Simulation summary

We ran TM on LaSnSbO6 in P-31m and found that its orientationally averaged effective hole mass (harmonic average) is 2.394 m₀ and its energy difference ΔE with respect to the P312 ordered configuration is 38.65 meV/atom.